| Crystal | Case | Method | Remark | Result |
|---|---|---|---|---|
| nitrogen incorporated in place of oxygen in an amorphous oxide of In, Ga and Zn in the atomic ratio 3:1:2 | in place of an O atom that was bonded to four In atoms at 2.10, 2.18, 2.21 and 2.27 Å | HSE06 (relaxed in HSE06) | a learned potential made the glass; not checked against measurements, and a related check on crystals missed; one site in one model | transition level ε(0/-1) measured down from the CBM 0.83 eV; transition level ε(0/-1) measured from the VBM 1.36 eV |
| a 3-atom In cluster on Ru(0001), with a quarter layer of O in hcp hollows (2×2) | unreacted with the surface | r2SCAN+rVV10 | this method missed its lab check; the slab's magnetism may be an artefact; the heaped form may be barely stable, or a saddle | energy of the heaped or upright form less the flat-lying form 1.27 eV |
| H$_2$S adsorbed at the bare (110) facet of InP | associative (non-dissociative) adsorption at 0.68 nm⁻² | ωB97M-V//r2SCAN+rVV10 | the same calculation in r2SCAN+rVV10 missed its lab check | adsorption energy (negative if bound) -0.79 eV |
| defect complex of Sn_Ga and H near the interface of amorphous Al$_2$O$_3$ on amorphous InGa$_3$Zn$_2$O$_8$ | within non-crystalline InGa$_3$Zn$_2$O$_8$, 6.3 Å from interface no. 1 | r²SCAN | one site in one model; includes a wider rearrangement of the stack; its depth differs with its charge; not checked against measurements | detachment energy of hydrogen as a free atom when the Fermi level lies at the valence band edge of amorphous InGa$_3$Zn$_2$O$_8$ 4.79 eV; binding energy of H relative to a free H atom (positive if bound), Fermi level at midgap of amorphous InGa$_3$Zn$_2$O$_8$ 3.94 eV; H binding energy with E$_F$ at the conduction band edge of a-InGa$_3$Zn$_2$O$_8$ (free-atom reference, positive = bound) 3.08 eV |
| gaseous Ta(allyl)Cl4⁺ | doublet, rearranged, cation of: (allyl)tetrachlorotantalum | ωB97X-D3(BJ) | - | shortest tantalum–carbon distance 2.570 angstrom; shortest tantalum–chlorine distance 2.228 angstrom |
| amorphous In-Zn oxide (In:Zn = 1:1) | O atom (bonded to 2 In and 2 Zn; to 2 In and 1 Zn without the defect; 2.70 Å from the defect) at interstitial H (charge -1; as H on metal; nearest metals Zn at 1.8 Å, In at 1.9 Å, Zn at 2.0 Å, Zn at 3.0 Å and In at 3.1 Å) | HSE06 on r2SCAN geometries | such values missed their lab check; a learned potential made the glass; it may ionize in a larger cell; usually not the lowest form at this charge | ¹⁷O QCC (C_Q) -4.28 MHz |
| the first transition state in the aqueous cleavage of the Si-O bond of Si(OH)2-O in the ring Si(OH)2O(SiH2O)2 (a cluster model of strained SiO2) by HF with H3O⁺ | 3 further explicit waters, etchant at 1 mol/L, its parts already together, associative path; at this point: Si-F forms and H transfer | ωB97M-V/SMD//B3LYP-D4 | - | Si-O Wiberg bond order (bond to the leaving group) 0.68; partial charge on the central Si from IAO population analysis 1.91 e; IAO partial charge of the leaving oxygen atom -1.01 e; WBI of the forming Si–F bond 0.25 |
| SiHN(CH$_3$)$_2$(ads) → N(CH$_3$)$_2$(ads) + SiH(ads) on Mo$_5$Si$_3$(110) with Si termination | - | harmonic transition-state theory on optB88-vdW//rev-vdW-DF2 | the same calculation in rev-vdW-DF2 missed its lab check on barriers | 200 °C forward rate constant, log10(k/s⁻¹) 1.8; 300 °C forward rate constant, log10(k/s⁻¹) 3.6; 400 °C forward rate constant, log10(k/s⁻¹) 4.9; log10 k$_b$ (s⁻¹ per site, unit coverages) at 300 °C 1.6 |
| V_O with added N near the a-HfO$_2$/a-InGaZn$_4$O$_7$ interface | within non-crystalline HfO$_2$, 1.0 Å from interface no. 1 | HISS | one site in one model; a metastable level in HSE06; the glass itself may hold the carrier; includes a wider rearrangement of the stack; the same calculation in HSE06 missed its lab check | (+1/0) charge transition level above the a-InGaZn$_4$O$_7$ VBM 2.70 eV |
| gas-phase abstraction Pt(CH3)2(cod) + H → Pt(CH2)(CH3)(cod) + H2 | cod: 1,5-cyclooctadiene | ωB97X-D3(BJ) | - | partial atomic charge (Hirshfeld) on Pt in product 1 0.35 e; internuclear distance R(H–H) of the bond created in the second product 0.76 angstrom; Mayer bond order (MBO) of the H–H bond formed in the second product 1.00 |
| gas-phase reaction Hf(NMe2)4(NH3) → Hf(NMe2)4 + NH3 | - | a collision-limit estimate on r2SCAN-D4//PBE0-D3(BJ) | not checked against measurements; at the collision or kT/h limit | log10 of the upper-bound first-order rate constant (s⁻¹) in the high-pressure limit at 200 °C 13.0 |
| otherwise H-covered Si(001)-2×1 | band of the Si-Si stretch of SiH3 bonded to Si (one mode per cell) at the reacting site after the step Si2H6(g) → Si2H5* + H* (at the two atoms of one dimer (bare Si and bare Ge)), 2.4 nm² cell | GGA-PBEsol | the product may have lower forms | d$_{avg}$ of the bonds involved in the stretching mode 2.338 angstrom |